Simulation summary

trigonal Cd2ZnS2Te (P3m1, No. 156), (11-20) face, 8.3 Å slab
functional: HSE06 hybrid DFT
electron affinity χ: 3.73 eV

rhombohedral Ni2Cu2Al3 (R3m, No. 160), (11-20) face, 4.0 Å slab
functional: AM05
calculated band gap: 0.00 eV